Simulation summary

Calculations on RuMg2H6 (P-3, #147) with HSE06 hybrid DFT yield a calculated least direct gap of 4.12 eV.

Calculations on PtGeTe (Pca21, #29) with r2SCAN+rVV10 yield a magnetic moment of 0.0 μB/atom.

Calculations on OsCa2H7 (Fmm2, #42) with r2SCAN meta-GGA yield a volume of 10 Å³/atom.

With r2SCAN+rVV10, we obtain for alpha-BeCl2 (Ibam, #72) a density of 2.04 g/cm³ and a cohesive energy of 3.86 eV/atom. Experimentally, it has a density of 1.899 g/cm³ (α' (metastable, orthorhombic body-centred, SiS2 type)). Experimentally, BeCl2 (phase not stated) has a cohesive energy of 3.66 eV per atom (heats of formation).

With r2SCAN+rVV10, we obtain for Sm2KSb3Se8 (Pnma, #62) (remark: 4f moments left out) a magnetic moment of 0.0 μB/atom.

With HSE06 hybrid DFT, we obtain for Sn4Pb2K3H3 (P31m, #157) a calculated band gap of 0.6 eV.

With r2SCAN meta-GGA, we obtain for L21 GaCu2Sc a magnetic moment of 0.0 μB/atom.

Calculations on GeS (Cmc21, #36) with r2SCAN+rVV10 yield a density of 4.23 g/cm³, an energy above competing phases of 101 meV/atom and a cohesive energy of 3.77 eV/atom. In experiments on GeS (Pnma), the cohesive energy is 715 kJ/mol (heats of formation). In experiments on GeS (amorphous), the density is 3.31 g/cm³.

Calculations on Co2CsSb2 (I4/mmm, #139) (spin-paired calculation) with r2SCAN meta-GGA yield a density of 6.39 g/cm³, a cohesive energy of 3.14 eV/atom and a states at Fermi level of 0.363 per eV per atom.

Calculations on A15 Ti3Sb with r2SCAN meta-GGA yield a formation energy of -0.4 eV/atom.

Calculations on VTlOF4 (P4, #75) with r2SCAN meta-GGA yield a density of 4.97 g/cm³, an energy above competing phases of 18 meV/atom and a cohesive energy of 4.57 eV/atom.

With HSE06 hybrid DFT, we obtain for Ba3CaTi4O12 (I4mm) a calculated least direct gap of 3.52 eV.